Calculated properties

We ran harmonic transition-state theory on optB88-vdW//rev-vdW-DF2 on the reaction Ni(acac)2* → Ni(acac)* + acac* on Ni/Si-terminated NiSi(111) precovered with 3.9 CH3 per nm² (1.54 nm² cell, acac: acetylacetonate) (remark: the same calculation in rev-vdW-DF2 missed its lab check on clean surfaces' barriers; the path may rise further; a lower path may have been missed; only an estimate, as no saddle converged; may be too fast, as any rise to the separated fragments isn't counted; DFT didn't follow the whole path) and found that its log10 of the forward rate constant in s⁻¹ (200 °C) is 10.3, its log10 of the forward rate constant in s⁻¹ (300 °C) is 10.9 and its log10 of the forward rate constant in s⁻¹ (400 °C) is 11.3.
We ran G0W0@ωB97X-D3(BJ)//ωB97X-D3(BJ) on gaseous MoMeCl3 (name: trichloro(methyl)molybdenum) (remark: not checked against measurements) and found that its binding energy of occupied level 1 (counted from the highest, with levels of like energy grouped) is 8.9 eV, its binding energy of occupied level 2 (counted from the highest, with levels of like energy grouped) is 11.3 eV, its binding energy of occupied level 3 (counted from the highest, with levels of like energy grouped) is 11.6 eV, its binding energy of occupied level 4 (counted from the highest, with levels of like energy grouped) is 11.8 eV, its binding energy of occupied level 5 (counted from the highest, with levels of like energy grouped) is 12.0 eV and its binding energy of occupied level 6 (counted from the highest, with levels of like energy grouped) is 12.3 eV.
We ran HSE06 on interstitial oxygen near the interface between amorphous ZrO2 and the underlying amorphous Al2O3 (depth of 3.2 Å in amorphous ZrO2 from interface 2, 2 O neighbor(s) in charge state +2, 3 Zr neighbor(s) in charge state -2) (remark: one site in one model; the defect moves or rebonds away from this site; its depth differs with its charge) and found that its net spin moment (charge state -1) is 1 μB, its length of the O atom's shortest bond, to Zr (charge state -1) is 2.075 Å, its intrinsic atomic orbital (IAO) charge of the O atom (charge state -1) is -0.73 e and its largest Hirshfeld spin of one atom, on O (charge state -1) is 0.66 μB.
We ran r2SCAN on an O atom (bonded to 3 Ga; 3.80 Å from the defect) at interstitial H (charge -1; as H on metal; nearest metals Ga at 1.5 Å, Ga at 2.6 Å, Ga at 2.6 Å, Ga at 2.7 Å and Ga at 3.4 Å) in non-crystalline Ga2O3 (remark: not checked against measurements; a learned potential made the glass; usually not the lowest form at this charge; without the cell's charged background, about 0.2 eV higher per unit of positive charge; with the core hole its sign may differ) and found that its initial-state O 1s binding-energy shift (relative to its element's mean in the defect-free film) is -0.15 eV and its initial-state O 1s binding-energy shift (relative to the same atom without the defect) is -0.09 eV.
We ran PBEsol on the band of the O-H stretch of hydrogen-bonded OH bonded to Al and Hf (one mode per cell) at the reacting site after the step O-H* + HfCl4 → O-HfCl3* + HCl on AlN(10-10), with one OH on each top Al and one H on each top N (0.9 nm² cell) (remark: not checked against measurements; the product may have lower forms) and found that its infrared intensity (per cell, field normal to the surface) is 2.2 km/mol.
We ran r²SCAN molecular dynamics on the recoil ejection of O from the surface of clean (0001) face of α-Al2O3 (50° off-normal (outward) kick at a random open azimuth to the O with 3 O-Al bonds to the surface, height 0.14 Å below the highest atom, 15.08 eV, one trajectory, 1.37 nm² cell, 0 K) and found that its magnetic moment within the O's atomic spheres (at 52.49 fs) is 1.28 μB, its magnetic moment within the O's atomic spheres (at 61.26 fs) is 1.31 μB and its magnetic moment within the O's atomic spheres (at 71.9 fs) is 1.32 μB.
When Ce substituting for Ga in GaN (charge state +1, free-carrier scattering neglected, defect concentration 1 × 10²⁰ cm⁻³, directionally averaged) is calculated with r²SCAN + T-matrix and Boltzmann transport (remark: this method missed its lab check on dopants that give free carriers), the lattice thermal conductivity at 300 K (with only the defect's mass change) is 143 W/(m K).
We ran PBEsol on HSE06 geometries on the complex formed by N substituting for O and Si substituting for Y in cubic Y2O3 (charge -1, spin 1/2, on the Y site with 6 O at a mean 2.28 Å, about C1 symmetry, nucleus: N with 1 Si at 1.74 Å and 3 Y at 2.41 to 2.47 Å, part of the defect, 4.38 Å from the atom with the most spin) (remark: this charge is never the stable one) and found that its isotropic ¹⁴N hyperfine coupling a is 1.86 MHz, its axial ¹⁴N hyperfine coupling b (A∥ = a + 2b) is 0.07 MHz, its quadrupole coupling eQVzz/h of ¹⁴N is 1.19 MHz and its net spin on the atom (in its Voronoi cell) is 0.002 electrons.
When the reaction Si-CH3 + HBr → Si-Br + CH4 of one molecule with one Si-CH3 bond in organosilicate glass (SiCOH) with one methyl group to three Si (modelled as Si30C10O55H30) (at one 1.83 Å bond picked as typical, with the attacked Si bonded to 3 O and 1 C, and the leaving C to 3 H and 1 Si at angles of 110°, 110° and 112° to the bond) is calculated with r²SCAN+rVV10 (remark: this method missed its lab check on reaction energies; the glass is a bond-switching model), the free energy of reaction (each gas at 1 bar, with the by-product removed to the gas, 25 °C) is -0.82 eV, the free energy of reaction (each gas at 1 bar, with the by-product removed to the gas, 400 °C) is -0.77 eV and the free energy of reaction (each gas at 1 bar, with the by-product removed to the gas, 900 °C) is -0.69 eV.
When EtOH adsorbed on Pt(111), with a quarter layer of O in fcc hollows (2×2) (adsorbed as the whole molecule, 0.94 per square nanometre) is calculated with rev-vdW-DF2 (remark: not checked against measurements), the adsorption energy (negative if bound) is -0.71 eV.
We ran r²SCAN with HSE06 band edges on Ir on Al's site in Al7BN8 in Cm (an ordered alloy, on the 4b site with 4 N neighbours at a mean 1.90 Å, in the growth that favours it most, with chemical potentials relative to the elements of 0 eV for Ir and -2.23 eV for Al) (remark: the host itself is unstable; the chemical potentials are unsure; an unsure finite-size correction; not checked against measurements) and found that its formation energy with Fermi level at valence band top (charge +4) is 0.39 eV, its formation energy with Fermi level at valence band top (charge +3) is 0.32 eV and its formation energy with Fermi level at valence band top (charge -4) is 19.81 eV.
We ran PBEsol on the band of the Hf-N stretch of N bonded to two C and Hf (mixed with the skeletal bend at N bonded to two C and Hf; one mode per cell) at the reacting site after the step N-Hf(NH2)(NMe2)2* + NH3 → N-Hf(NH2)2(NMe2)* + HNMe2 (earlier: Hf(NMe2)4 binds at N-H and loses NMe2 as HNMe2, then NH3 replaces the grafted group's NMe2 with NH2, releasing HNMe2) on β-Si3N4(0001) with surface densities of 6.0 nm⁻² for NH2 and 6.0 nm⁻² for NH (cell area 1.5 nm²) (remark: another conformer than in r2SCAN+rVV10; the product may have lower forms) and found that its mean length of the stretching bonds is 2.052 Å.
When the reaction O-H* + O-Ge(OH)3* → (O)2Ge(OH)2* + H2O (condensation; following O-H* + GeCl4 → O-GeCl3* + HCl and then O-GeCl3* + H2O → O-GeCl2(OH)* + HCl and then O-GeCl2(OH)* + H2O → O-GeCl(OH)2* + HCl and then O-GeCl(OH)2* + H2O → O-Ge(OH)3* + HCl; the grafted Ge is bonded to one O of the surface) on OH-terminated amorphous SiO2 (4.1 OH nm⁻²) (1.45 nm² supercell) is calculated with r²SCAN+rVV10 (remark: one patch of a glass that a learned potential made), the highest occupied level of the slab (after the step, with any gaseous product gone, relative to vacuum) is -8.28 eV, the lowest unoccupied level of the slab (after the step, with any gaseous product gone, relative to vacuum) is -2.07 eV and the change in the cell's outward dipole (after the step, with any gaseous product gone, from the surface before the step) is 0.17 e Å.
When Au migration by the interstitial mechanism in Ni3Si in Pm-3m is calculated with RPBE on r²SCAN geometries (remark: not checked against measurements), the migration barrier (in all three dimensions) is 1.36 eV and the solution energy at the highest saddle (against bulk Au) is 5.54 eV.
When a He interstitial in Ti in P63/mmc (alternative low-energy site, He coordinated by 4 Ti, 1.65 Å from the nearest ideal Ti position) is calculated with r²SCAN+rVV10 on rescaled r²SCAN geometries (remark: not checked against measurements), the relative energy (above r2SCAN's most stable site, which has He next to 3 Ti; without zero-point energy) is 0.21 eV.
When vacancy-assisted Pt migration in RhSi in Pnma (Si sublattice, paired with V_Si, lattice parameters b < a < c, rich limits at the elemental references or the onset of spontaneous vacancy formation, other compounds not considered) is calculated with r2SCAN (remark: this method missed its lab check; an upper bound; diffusion in real samples may be far faster), the activation energy of diffusion with equilibrium vacancies (Rh-rich) is 1.53 eV and the activation energy of diffusion with equilibrium vacancies (Si-rich) is 3.22 eV.
When a surface Al atom (bonded to 7 Al, and to O of the adsorbate; 0.2 Å above the adsorbate-free surface's top heavy atom; one of 2 alike) beside intact adsorbed CO2 on uncovered (111) face of aluminum (θ = 0.91 nm⁻²) is calculated with RPBE ΔSCF on r²SCAN+rVV10 geometries (remark: its lab check passed, but had no case like this; at best metastable, as a reacted form is lower), the core-level Al 2p3/2 binding energy (from the Fermi level, calibrated to one measured line) is 73.07 eV and the core-level Al 2p3/2 binding-energy shift (relative to the substrate's own line) is 0.43 eV.
We ran LAK on r²SCAN geometries on an O atom (bonded to 1 In, 1 Ga and 2 Zn; 3.21 Å from the defect) at an O vacancy holding one H (charge +1; as H on metal; the missing O was bonded to 1 In, 1 Ga and 1 Zn; nearest metals Ga at 1.9 Å, Zn at 1.9 Å, In at 2.2 Å, Ga at 3.5 Å and Ga at 3.5 Å) in amorphous InGaZnO4 generated with a cooling rate of 3 K/ps (remark: such values missed their lab check; a learned potential made the glass) and found that its quadrupole coupling C_Q of ¹⁷O is 2.45 MHz.
We ran ωB97M-V/SMD//B3LYP-D4 on the aqueous cleavage of the Si-O bond of Si(OH)2F-OH by HF with H3PO4 (3 further explicit waters, etchant at 1 mol/L, its parts already together, associative path) (remark: this method missed its lab check; the change with temperature is unreliable) and found that its Gibbs energy barrier at 80 °C (largest rise from the reactants or any minimum reached first) is 55.8 kJ/mol, its log10 of the Eyring rate per bond in s⁻¹ (80 °C, 1 mol/L of preassociated etchant) is 4.6, its Gibbs energy barrier at 160 °C (largest rise from the reactants or any minimum reached first) is 73.2 kJ/mol and its log10 of the Eyring rate per bond in s⁻¹ (160 °C, 1 mol/L of preassociated etchant) is 4.1.
We ran harmonic transition-state theory on r²SCAN+rVV10//rev-vdW-DF2 on the reaction Ru(C2H5)Cp(CO)2* → Ru(cyclo[CCHCHCHCH])(C2H5)(CO)2* + H* on Ru(0001) precovered with 10.1 O per nm² (surface cell area 1.59 nm²) (remark: the same calculation in rev-vdW-DF2 missed its lab check on clean surfaces' barriers; may be too fast, as any rise to the separated fragments isn't counted) and found that its log10 of the forward rate constant in s⁻¹ (200 °C) is 0.5, its log10 of the forward rate constant in s⁻¹ (300 °C) is 3.0 and its log10 of the forward rate constant in s⁻¹ (400 °C) is 4.9.
When the first transition state in the aqueous oxidation of the Si-Si bond of Si(OH)2-Si on an edge of a ten-atom cage cut from silicon and capped with H, as on a (100) face (a cluster model of silicon) by H2SO5 (3 further explicit waters, etchant at 1 mol/L, its parts already together, multistep oxidation; at this point: Si-O forms and H transfer) is calculated with B3LYP-D4/C-PCM, the Si-Si distance (bond to the leaving group) is 2.365 Å, the magnitude of the imaginary frequency is 368 cm-1, the Si-O distance (forming bond) is 2.147 Å and the angle between the forming bond and the bond to the leaving group is 79 degrees.
When Ge substituting for C in W2C in P-31m (most stable of the symmetry-inequivalent sites) is calculated with PBEsol on r²SCAN geometries (remark: not checked against measurements), the solution energy (against bulk Ge and diamond) is 4.75 eV.
When wurtzite AlN with Ca on 16.7% of the cation sites and Si on 16.7% of the cation sites ((0001) film at -1% biaxial strain, one quasi-random Al32Ca8Si8N48 cell, uniform polarization reversal through the layered hexagonal structure) is calculated with r²SCAN+rVV10 (remark: not checked against measurements), the switching barrier is 536.9 meV per formula unit, the energy of the reversed state relative to the start, with the dopants left in place is -9.6 meV per formula unit and the spontaneous polarization (half the charge switched along c) is 132.1 μC/cm².
When the NV center in C in Fd-3m (μ_tot(q = +1) = 0 μB, μ_tot(q = 0) = 1 μB) is calculated with DD-r²SCAN (remark: may be a broken-symmetry spin state; such values missed their lab check), the vertical emission energy if radiative (electron capture at charge +1) is 4.74 eV, the vertical photoionization energy (electron release from charge 0) is 4.97 eV, the vertical emission energy if radiative (hole capture at charge 0) is 0.61 eV and the vertical photoionization energy (hole release from charge +1) is 0.85 eV.